DFT-PBEsol gives Si_Ge in wurtzstannite Cu₂HgGeS₄ (on 1 of 4 sublattice sites) a substitution energy of -0.84 eV.